First-principles data

Compound & Symmetry & Functional & Result \\
\hline
CrPSeS3 & C2/m, #12 & r²SCAN+rVV10 & mean onsite force constant of the chromium atoms 191 N/m; mean onsite force constant of the phosphorus atoms 341 N/m; mean onsite force constant of the selenium atoms 137 N/m; mean onsite force constant of the sulfur atoms 166 N/m \\
Ba4In6O13 & Iba2, #45 & r2SCAN & mean onsite force constant of the barium atoms 106 N/m; mean onsite force constant of the indium atoms 270 N/m; mean onsite force constant of the oxygen atoms 149 N/m \\
CaAl2Sb2O7 & R32, #155 & r2SCAN & mean onsite force constant of the calcium atoms 91 N/m; mean onsite force constant of the aluminum atoms 457 N/m; mean onsite force constant of the antimony atoms 373 N/m; mean onsite force constant of the oxygen atoms 246 N/m \\
double perovskite Ba2DySbO6 & - & r2SCAN & mean onsite force constant of the barium atoms 89 N/m; mean onsite force constant of the dysprosium atoms 276 N/m; mean onsite force constant of the antimony atoms 588 N/m; mean onsite force constant of the oxygen atoms 179 N/m \\
Ba3Zn5In2O11 & F-43m & r2SCAN & mean onsite force constant of the barium atoms 91 N/m; mean onsite force constant of the zinc atoms 192 N/m; mean onsite force constant of the indium atoms 256 N/m; mean onsite force constant of the oxygen atoms 165 N/m \\
Sr2MnSn2O8 & C2/m, #12 & r²SCAN+U & mean onsite force constant of the strontium atoms 126 N/m; mean onsite force constant of the manganese atoms 461 N/m; mean onsite force constant of the tin atoms 416 N/m; mean onsite force constant of the oxygen atoms 200 N/m \\
ullmannite-type PdSbS & - & r2SCAN & mean onsite force constant of the palladium atoms 127 N/m; mean onsite force constant of the antimony atoms 152 N/m; mean onsite force constant of the sulfur atoms 104 N/m \\
ScAlO3 & R-3, #148 & r2SCAN & mean onsite force constant of the scandium atoms 292 N/m; mean onsite force constant of the aluminum atoms 286 N/m; mean onsite force constant of the oxygen atoms 235 N/m \\
CaSnO3 & Pnma, #62 & r2SCAN & mean onsite force constant of the calcium atoms 129 N/m; mean onsite force constant of the tin atoms 427 N/m; mean onsite force constant of the oxygen atoms 193 N/m \\
double perovskite Ba2LuSbO6 & - & r2SCAN & mean onsite force constant of the barium atoms 98 N/m; mean onsite force constant of the lutetium atoms 265 N/m; mean onsite force constant of the antimony atoms 582 N/m; mean onsite force constant of the oxygen atoms 178 N/m \\
FrLaF4 & Pnma, #62 & r2SCAN & mean onsite force constant of the francium atoms 55 N/m; mean onsite force constant of the lanthanum atoms 209 N/m; mean onsite force constant of the fluorine atoms 68 N/m \\
Ta3W & P4/mmm, #123 & r2SCAN & mean onsite force constant of the tantalum atoms 200 N/m; mean onsite force constant of the tungsten atoms 200 N/m \\
Cs2VF6 & Immm & r²SCAN+U & mean onsite force constant of the cesium atoms 31 N/m; mean onsite force constant of the vanadium atoms 556 N/m; mean onsite force constant of the fluorine atoms 113 N/m \\
Ag3SbF12 & P-1, #2 & r2SCAN & mean onsite force constant of the silver atoms 277 N/m; mean onsite force constant of the antimony atoms 781 N/m; mean onsite force constant of the fluorine atoms 128 N/m \\
ScGe3 & Cmcm, #63 & r2SCAN & mean onsite force constant of the scandium atoms 115 N/m; mean onsite force constant of the germanium atoms 105 N/m \\
Fe7Ir & Im-3m, #229 & r2SCAN & mean onsite force constant of the iron atoms 169 N/m; mean onsite force constant of the iridium atoms 280 N/m \\
BaCo2(PO4)2 & P21/c & r²SCAN+U & mean onsite force constant of the barium atoms 78 N/m; mean onsite force constant of the cobalt atoms 198 N/m; mean onsite force constant of the phosphorus atoms 1008 N/m; mean onsite force constant of the oxygen atoms 333 N/m \\
Dy2OS2 & Pnma & r2SCAN & mean onsite force constant of the dysprosium atoms 171 N/m; mean onsite force constant of the oxygen atoms 183 N/m; mean onsite force constant of the sulfur atoms 111 N/m \\
Cs2NiFe(CN)6 & Fm-3m, #225 & r2SCAN & mean onsite force constant of the cesium atoms 17 N/m; mean onsite force constant of the nickel atoms 176 N/m; mean onsite force constant of the iron atoms 589 N/m; mean onsite force constant of the carbon atoms 712 N/m; mean onsite force constant of the nitrogen atoms 648 N/m \\
HgZnS2 & Pna21 & r2SCAN & mean onsite force constant of the mercury atoms 69 N/m; mean onsite force constant of the zinc atoms 105 N/m; mean onsite force constant of the sulfur atoms 132 N/m \\
CdBeO2 & I-42d & r2SCAN & mean onsite force constant of the cadmium atoms 158 N/m; mean onsite force constant of the beryllium atoms 226 N/m; mean onsite force constant of the oxygen atoms 225 N/m \\
Fe5Ni4 & I4/mmm & r2SCAN & mean onsite force constant of the iron atoms 163 N/m; mean onsite force constant of the nickel atoms 140 N/m \\
HgBeTe2 & Pmc21, #26 & r²SCAN+rVV10 & mean onsite force constant of the mercury atoms 72 N/m; mean onsite force constant of the beryllium atoms 89 N/m; mean onsite force constant of the tellurium atoms 120 N/m \\
IrO(PO4) & C2/c & r2SCAN & mean onsite force constant of the iridium atoms 701 N/m; mean onsite force constant of the phosphorus atoms 847 N/m; mean onsite force constant of the oxygen atoms 326 N/m \\